Ru_5 cluster adsorbed on a freestanding MoS2 monolayer with a top-side S vacancy concentration of 1/16, lowest heaped or upright form
functional: r²SCAN+rVV10
shortest Ru-Ru distance in the cluster: 2.23 Å
closest contact with a surface S atom: 2.32 Å
net Bader charge of the cluster: 0.73 e
Hirshfeld-partitioned net spin moment on the supported cluster: 2.1 μ_B
E_adh, frozen free-cluster reference (positive = bound): 8.03 eV

Si-H cleavage reaction between the OH⁻ anion and SiGe in aqueous media (cluster model: Si(GeH3)2(SiH3)-H), 3 further explicit waters, etchant at 1 mol/L, associative path
functional: ωB97M-V/SMD//B3LYP-D4
remark: this method missed its lab check; the change with temperature is unreliable
largest free energy barrier at 80 °C measured from the reactants or any preceding minimum: 89.6 kJ/mol
log10 of the pseudo-first-order Eyring rate constant per bond in s⁻¹ at 80 °C and 1 mol/L etchant: -0.4